First-principles data

DFT (LDA) gives zinc blende AlN with Ca on 8.33% of the cation sites and Ge on 8.33% of the cation sites (stress-free, one quasi-random Al40Ca4Ge4N48 cell) (remark: not checked against measurements) an energy relative to the wurtzite phase of 30.6 meV per formula unit.
r²SCAN+rVV10 predicts that SiH3(NMe2) adsorbed on amorphous HfO2 with 6.7 OH per nm² (adsorbed without dissociation, 0.84/nm²) (remark: not checked against measurements; one small patch, and a learned potential made the glass) has an adsorption energy (negative if bound) of -1.05 eV.
CCSD(T)//ωB97X-D3(BJ) gives the gas-phase dissociative ionization e⁻ + CFClBr → CFCl⁺ + Br + 2 e⁻ (remark: not checked against measurements) a thermochemical threshold energy at 0 K of 11.93 eV.
PBE0-D3(BJ)//ωB97X-D3(BJ) predicts that the gas-phase dissociative electron attachment e⁻ + SeH(NMe2) → SeH + NMe2⁻ (remark: not checked against measurements) has a thermochemical threshold energy at 0 K of 1.55 eV.
r²SCAN+rVV10//rev-vdW-DF2 predicts that the conversion of the adsorbed aluminum complex Al(acac)I2 to AlI₂* and acac* on NiAl(110) terminated by a plane of aluminum and nickel atoms (acac: acetylacetonate) (remark: this method puts whole depositions too far uphill) has a reaction energy (each species adsorbed separately) of 0.44 eV.
r²SCAN+rVV10 gives one Na atom on free-standing monolayer 1H-MoS2 with two S vacancies, one in each face and as close as they can be, at 2% biaxial tension (where it lands, in a periodic sheet of 79 atoms) a highest filled level relative to the vacuum (on the atom's side) of -4.99 eV and a lowest empty level relative to the vacuum (on the atom's side) of -4.36 eV.
rev-vdW-DF2 gives N at a subsurface interstitial site of Al-terminated RuAl(100) (most favorable subsurface site in the top 2.15 Å for the most weakly adsorbed atom at a coverage of 9.8 N atoms per nm² (7 per supercell), the rest left on the surface) a height of N above the clean surface's top atoms of -1.12 Å, a distance from N to the nearest Al of 1.91 Å, a distance from N to the nearest Ru of 2.06 Å, a distance from N to the nearest other N of the layer of 2.52 Å and a Bader charge of N of -1.52 e.
r²SCAN-D4/SMD//B3LYP-D4 gives the aqueous reaction between the F⁻ anion and Si(OH)₃-CH₂SiH₃ (a cluster analogue of SiC or SiCO) that breaks the Si–C linkage (associative attack at 1 molar etchant, with 3 more water molecules included explicitly) (remark: this method missed its lab check; in ωB97M-V/SMD it lies below a neighboring minimum, so is no barrier from that side) a Gibbs energy of the first transition state relative to the separated reactants (Si-F forms, 25 °C) of 42.4 kJ/mol.